Computed values

Formula, Space group, Method, Bulk modulus B [GPa]
Mn-Sn compound Mn₄Sn₃, "Pnma, no. 62", r²SCAN, 60
Hf5W3O19, P-1, r²SCAN, 126
YOF (yttrium oxide fluoride), "Pnma, no. 62", r²SCAN, 141
Na₂CuZnAl₃Si₂, "Imm2, no. 44", r²SCAN, 53
ordered GaTe₀.₅Se₀.₅, "P6₃mc, no. 186", r²SCAN+rVV10, 29
Na-Rh-Au-In compound NaRh₂Au₂In₇, "Cmm2, no. 35", r²SCAN, 74
ErNb4Se8, P63/mmc, r²SCAN+rVV10, 70
Ta2WC3, P63mc, r²SCAN, 354